Calculated properties

monoclinic C5OsSe5 (space group C2/c) by r²SCAN+rVV10 → average volume per atom 26 Å3/atom
Hf3SiO (space group Cmcm) by rVV10 → N(E) within ~0.2 eV of EF 0.290 states/eV per atom
hexagonal mercurous iodide (HgI) (space group P6_3mc), P = 0.5 GPa by DFT (PBEsol) (remark: doubtful: it includes the strain energy of another functional's geometry) → relative enthalpy ΔH vs. the I4/mmm polymorph 279.8 meV per atom
cubic barium titanate (BaTiO3) (space group Pm-3m), keeping the BaTaO3 lattice by DFT (r2SCAN) → Hill-averaged Poisson ratio 0.205, vL (polycrystal) 6.723 km/s, shear sound speed (polycrystalline) 4.097 km/s, elastic Debye temperature θD 562.4 K [experiment: unstrained BaTiO3 (P4mm): Poisson's ratio 0.34 (296 K), longitudinal speed of sound 5.5 km/s, transverse speed of sound 3.16 km/s (ceramic, poled, 90° cut to poling axis)]
cubic Pd3Si (space group Pm-3m), keeping the Ni3Si lattice by r²SCAN+SOC → computed energy band gap 0.0 eV
orthorhombic Ni2RhCr (space group F222) by DFT (PBEsol) (remark: doubtful: it relaxed to a cell whose proportions differ from the given one's by over 8%) → average volume per atom 11 Å3/atom
tetragonal GaNbTiHf (space group P4mm), keeping the HfTiNbSn lattice by hybrid DFT (HSE06) → N(E) within ~0.2 eV of EF 0.805 states/eV per atom, avg. Fermi velocity vF 3.890 10⁵ m/s
orthorhombic Sr3SiH2 (space group Cmcm) by PET-OMat-S (machine-learned potential) → average volume per atom 26 Å3/atom
tetragonal CoFe6Ge (space group P4/mmm) by PET-OMat-S (machine-learned potential) → G_VRH 66.37 GPa, isotropic Young's modulus in the Voigt–Reuss–Hill (VRH) scheme 172.4 GPa, C11 260.6 GPa, C12 53.41 GPa, C13 122.5 GPa, C33 172.2 GPa
Al5NAs2Sb2 (space group Cm), at 0.5 GPa by DFT (r2SCAN) → N(E) within ~0.2 eV of EF 0.064 states/eV per atom
rhombohedral Zn3HgS3Te (space group R3m) by DFT (r2SCAN) → lattice parameter a 3.981 angstrom, c lattice constant 40.30 angstrom, D_calc 5.590 g/cm^3, nearest-neighbor distance averaged over all atoms 2.411 angstrom, distance from zinc to the closest atom in its first coordination shell 2.335 angstrom, maximum distance from Zn to its first-shell neighbors 2.642 angstrom
monoclinic Ni16RuCo (space group C2/m) by MACE-MPA-0 (machine-learned potential) → average volume per atom 11 Å3/atom
monoclinic CsPH (space group C2/m) by DFT (PBEsol) → me* 0.74 m₀
trigonal AlGa7Se5S3 (space group P3m1), (0001) biaxial strain, ε = +0.75% by HSE06+D3 → computed energy band gap 2.1 eV
Mg2Cu (space group P4/mmm) by DFT (PBEsol) → N(E) within ~0.2 eV of EF 0.386 states/eV per atom, avg. Fermi velocity vF 9.257 10⁵ m/s, ΔE (vs. P-3m1 phase) -76.33 meV per atom
monoclinic HF3 (space group P2_1/m) by ωB97X → strong optical absorption onset E_onset at 10 μm⁻¹ 11.54 eV, reflectance at 589 nm 1.250 %, real refractive index (589 nm) 1.252, extinction coefficient at 589 nm 0.000, real refractive index (193 nm) 1.276, extinction coefficient at 193 nm 0.000
orthorhombic AlAu3Pd3Ni (space group C222) by EAM (force field) (remark: doubtful: it relaxed to a cell whose proportions differ from the given one's by over 8%) → shear sound speed (polycrystalline) 1.719 km/s, elastic Debye temperature θD 232.2 K
trigonal Ti2NbSSe5 (space group P3m1), (0001) biaxial strain, ε = +3% by rev-vdW-DF2 → average volume per atom 22 Å3/atom
orthorhombic PdMoTiSi3 (space group Amm2) by MACE-MPA-0 (machine-learned potential) → formation energy per atom -0.4 eV/atom
monoclinic Zn4Rh4MgLi3 (space group Cm) by hybrid DFT (HSE06) → computed energy band gap 0.0 eV
tetragonal Mn5Ge3 (space group I4/mcm) by SevenNet-l3i5 (machine-learned potential) (remark: without LO-TO splitting) → ω_max(Γ) 346 cm-1
tetragonal Cu2AgSbTe4 (space group I-42m) by DFT (PBEsol) (remark: without LO-TO splitting) → ω_max(Γ) 185 cm-1
tetragonal Fe2ThSi2 (space group I4/mmm) by DFT (PBEsol) → C33 242.3 GPa, C44 101.5 GPa, Hill-averaged Poisson ratio 0.266, vL (polycrystal) 5.789 km/s, shear sound speed (polycrystalline) 3.267 km/s, elastic Debye temperature θD 436.5 K
VWS3Se (space group P3m1) by r²SCAN+D3(BJ) → average volume per atom 18 Å3/atom